Calculations on GaSb-I with DFT-r2SCAN yield a volume per atom of 28.8 A^3/atom. With DFT-r2SCAN, we obtain for Sn₅SiC₆ (Cm) a volume per atom of 15.4 A^3/atom. With SevenNet-0+D3(BJ) (machine-learned potential), we obtain for HfPtS₄ (P3̄m1) (-2% (0001) biaxial strain) a volume per atom of 18.8 A^3/atom. With DFT-PBEsol, we obtain for Gd₃CsNa₂S₆ (C2/m) a volume per atom of 25.5 A^3/atom.